Tl_Hg (2-fold site) in Hg3PI3 in Pm, #6 (1 in every 12 substituted) was studied in DFT-LDA (remark: doubtful: the moment doesn't fit the electron count, so bands are partly filled on this k-mesh), where its calculated largest Eg near the Fermi energy equals 0.384 eV and its calculated occupied-unoccupied gap equals 0.000 eV. A (101)-cut slab of RuIrCu (≈10 Å thick, Cu → Ag substitution at the outermost Cu sites) was studied in GGA-PBEsol, where its average nearest-neighbor distance ⟨dNN⟩ equals 2.564 Å, its geometric thickness (center to center of the outermost atoms) equals 9.770 Å and its minimum distance d_min from a substitution site to any atom in the rest of the slab equals 2.599 Å. CuCd2GaS4(010) in Cm, #8 (film thickness 3.9 Å) was studied in r2SCAN meta-GGA, where its surface formation energy equals 0.33 J/m2. RhPt3Sb8 in R-3 was studied in r2SCAN meta-GGA, where its volume per atom equals 22.7 Å3/atom. Within PET-OMAD-S (machine-learned potential), Ta2CN(11-20) in P-6m2, #187 (film thickness 4.5 Å) is found to have a surface formation energy of 2.88 J/m2. Al substituting for Cu (next to 4 Cu and 8 Rh) in Rh4Cu5 in I4/mmm (1 in 15) was studied in r2SCAN meta-GGA, where its lattice constant a equals 7.911 Å, its cell length c equals 3.651 Å, its average distance from the impurity site to the 12 nearest atoms equals 2.626 Å and its ΔV_atom/V_atom equals 0.571 %. Ti2MnF9 in P-3m1 was studied in N12, where its calculated largest Eg near the Fermi energy equals 2.317 eV and its calculated occupied-unoccupied gap equals 0.000 eV. Within GGA-PBEsol, As_Ga in B2 CoGa in Pm-3m, #221 (1 in every 16 substituted) is found to have an electronic DOS in a window of about ±0.4 eV centered on the Fermi energy of 0.599 states/eV per atom, a near-EF spin polarization of 16.88 %, a total spin magnetic moment of the cell of 4.338 μB and a largest local spin magnetic moment μ_spin of 0.316 μB.